Within r2SCAN ΔSCF, an O atom (of a hydroxyl; neighbours Zn at 2.06 Å (which has 4 O), Zn at 2.07 Å (4 O), In at 2.24 Å (6 O); H at 0.969 Å; 0.97 Å from the defect) at interstitial H (charge -1; as a hydroxyl; nearest metals Zn at 2.6 Å, Zn at 2.7 Å, In at 2.7 Å, In at 2.9 Å and Zn at 3.4 Å) in amorphous InGaZnO4 (remark: a learned potential made the glass; it may ionize in a larger cell; metals trap two of the electrons, and in HSE06 such forms are almost never as stable as charge +1; without the cell's charged background, about 0.2 eV higher per unit of positive charge) is found to have a core-level O 1s binding-energy shift (relative to its element's mean in the defect-free film) of 1.90 eV.
Within r2SCAN ΔSCF, S on O's site next to interstitial F in α-quartz SiO2 [P3221] (charge +1, atom: F with 1 S at 1.63 Å, part of the defect) (remark: such values missed their lab check, which had only other elements; less sure, as charge may have moved towards the hole) is found to have a core-level F 1s binding-energy shift (relative to F on O's site at charge +1) of -2.24 eV and a final-state (screening) part of the F 1s shift (relative to F on O's site at charge +1) of -1.04 eV.